Computed values

MgNi4Ga3 (R-3m), at 2 GPa / SCAN+rVV10 / density of states within about 0.2 eV of the Fermi level 0.433 states/eV per atom
lead nickel chloride (PbNi<sub>2</sub>Cl<sub>6</sub>) (No. 162) / MACE-MPA-0 (machine-learned potential) / volume 24.1 Å³/atom
ordered GaCl<sub>0.5</sub>Br<sub>2.5</sub> (No. 6) / evGW0@r2SCAN (remark: doubtful: differences from other cells or methods may come from unequal k-meshes, smearings or other settings) / calculated band gap 6.75 eV
Ta2GaC MAX phase (P63/mmc), +1% biaxial strain in the (0001) plane / GAM / density of states within about 0.2 eV of the Fermi level 0.352 states/eV per atom / energy relative to the unstrained cell 3.204 meV/atom / mean in-plane stress, positive in tension 3.652 GPa
ordered Hf<sub>0.25</sub>Ti<sub>0.75</sub>O<sub>2</sub> (No. 8), +1% (100) biaxial strain / PET-OMat-S+D3(BJ) (machine-learned potential) / volume 12.2 Å³/atom
Sr2Rh2Co (Immm) / PBEsol / density of states within about 0.2 eV of the Fermi level 1.006 states/eV per atom / spin polarisation near the Fermi level -43.97 % / largest spin moment on one atom 1.558 μB
V<sub>4</sub>NbCN<sub>4</sub> (No. 160) / PBEsol / volume 9.0 Å³/atom
Nb3MoAl2B2 (P3m1) / r²SCAN / volume 14.9 Å³/atom
cerium hafnium oxide (Ce<sub>2</sub>HfO<sub>6</sub>) (No. 164) / optB86b-vdW (remark: doubtful) / mean electron mass 4.30 m_e
Ag<sub>3</sub>SO<sub>3</sub>F<sub>3</sub> (No. 146) / r²SCAN / volume 16.5 Å³/atom
nickel rhodium telluride (NiRhTe) (No. 216) / SevenNet-l3i5 (machine-learned potential) / volume 17.9 Å³/atom
ordered Sn<sub>0.5</sub>Ge<sub>0.25</sub>Si<sub>0.25</sub> (No. 122) / r²SCAN / calculated band gap 0.31 eV
intermetallic Co<sub>4</sub>FePtNi<sub>12</sub> (No. 2) / HSE06 / density of states within about 0.4 eV of the Fermi level 0.264 states/eV per atom / spin polarisation near the Fermi level -20.76 % / largest spin moment on one atom 3.341 μB
cesium lead zinc sulfide (Cs<sub>2</sub>PbZn<sub>2</sub>S<sub>4</sub>) (No. 12), +1.6% (001) biaxial strain / HSE06 / calculated smallest direct gap 2.573 eV / median energy of the optical transitions 6.174 eV
Cu<sub>2</sub>As<sub>2</sub>O<sub>7</sub> (No. 12), ε_[001] = -0.8%, uniaxial / r²SCAN / net moment 0.18 μB/atom
La<sub>6</sub>CuPdAl<sub>6</sub>Si<sub>4</sub> (No. 189) / PBEsol / energy of formation -0.64 eV/atom
TiMo5 (Cmmm) / vdW-DF3-opt1 / volume 15.4 Å³/atom
PbTiAs2O8 (P-3), on the lattice of BaTiAs2O8 / HSE06+BSE / median energy of the optical transitions 6.288 eV
Nb<sub>2</sub>GaC MAX phase, ε_[11-20] = +2.4%, uniaxial / r²SCAN / lattice constant c 13.42 Å / density 7.607 g/cm³ / mean distance to the nearest neighbour 2.337 Å / shortest distance from C to its first shell of neighbours 2.177 Å / longest distance from C to its first shell of neighbours 2.202 Å / mean transverse strain -0.644 %; vs expt.: unstrained Nb2GaC (P63/mmc): a = 3.13, c = 13.56 Å, density 7.73 g/cm³
Nb3Mo2Al (P4/mmm) / WC / density of states within about 0.2 eV of the Fermi level 0.605 states/eV per atom
palladium ruthenium telluride (Pd<sub>3</sub>RuTe<sub>6</sub>) (No. 8) / MACE-MPA-0 (machine-learned potential) / shear modulus (Hill average) 12.95 GPa / Young's modulus (Hill average) 35.12 GPa / Poisson's ratio (Hill average) 0.356 / longitudinal speed of sound in a polycrystal 2.704 km/s / transverse speed of sound in a polycrystal 1.280 km/s / elastic Debye temperature 146.8 K
WRhNi2 (I4/mmm), -1.5% biaxial strain in the (100) plane / HSE06 (remark: doubtful: the average over energy may be far from the value at the Fermi level itself, and can even change the other way) / density of states within about 0.2 eV of the Fermi level 0.463 states/eV per atom
1T-HfSe<sub>2</sub> / r2SCAN+rVV10 / hole mass (harmonic mean over directions) 0.323 m_e
europium nickel antimonide (EuNi<sub>2</sub>Sb<sub>2</sub>) (No. 139) / SevenNet-l3i5 (machine-learned potential) / volume 20.8 Å³/atom
Co2PdSi2 (P4/mbm) / RPA@r2SCAN / energy of formation -0.38 eV/atom
MgAg<sub>2</sub>SiTeSe<sub>3</sub> (No. 9) / vdW-DF-C09 (remark: doubtful: it includes the strain energy of another functional's geometry) / energy of formation -0.23 eV/atom
C (No. 166), ε_[0001] = +1%, uniaxial / rVV10 / calculated band gap 0.00 eV; vs expt.: unstrained C (diamond, Fd-3m): band gap 5.4 eV (0 K)
barium silver arsenide (BaAg<sub>2</sub>As<sub>2</sub>) (No. 139) / r²SCAN / reflectance at 589 nm 38.66 % / refractive index at 589 nm 3.001 / extinction coefficient at 589 nm 1.887 / refractive index at 193 nm 1.387 / extinction coefficient at 193 nm 1.816
calcium ruthenium oxide (CaRuO<sub>4</sub>) (No. 88) / SevenNet-0 (machine-learned potential) (remark: not the ground state) / bulk modulus 78 GPa
ordered Ca<sub>0.5</sub>Ba<sub>0.5</sub>InCl<sub>3</sub> (No. 146), using the CaIn<sub>2</sub>PbCl<sub>6</sub> cell parameters / AM05 / mean electron mass 1.03 m_e
ordered GeTe<sub>0.5</sub>Se<sub>0.5</sub> (No. 123), ε_[110] = +1%, uniaxial / r2SCAN+rVV10 / mean transverse strain 0.005 %
tetragonal CsPbBr<sub>3</sub>, -1.2% (001) biaxial strain / DD-RSH-CAM / calculated band gap 3.13 eV